Calculated properties

When Ag2SiSe2S (space group Cmc21) is calculated with DFT (PBEsol), the formation enthalpy is -0.27 eV per atom.